First-principles data

Formula & Symmetry & Case & Theory & Result \\
\hline
CaZrPd2Pb & #65 & at 2 GPa & MACE-MPA-0 (machine-learned potential) & average volume per atom 21.2 A^3/atom \\
Pb2Mg3S4Se & #44 & - & DFT (PBE) & harmonic mean of the directional hole effective masses 1.389 m₀ \\